hafnium phosphide HfP2 (space group Pnma) | r2SCAN+rVV10, at 300 K with vibrations | phonon-corrected volume V at 300 K from the r2SCAN meta-GGA 16.42 Å³/atom
barium copper titanium selenide BaCu2TiSe4 (space group P2/c) | r2SCAN, at 300 K with vibrations | phonon-corrected volume V at 300 K from the r2SCAN meta-GGA 27.13 Å³/atom
Ca4U2O9 (space group Cc) | r2SCAN, at 300 K with vibrations | phonon-corrected volume V at 300 K from the r2SCAN meta-GGA 14.96 Å³/atom
Li2EuBe2Ge2 (space group R-3m) | r2SCAN+rVV10, at 300 K with vibrations | phonon-corrected volume V at 300 K from the r2SCAN meta-GGA 16.82 Å³/atom